crystal & symmetry & method & elastic Debye temperature [K] \\
\hline
GaAlNP & #31 & PBEsol & 512.2 \\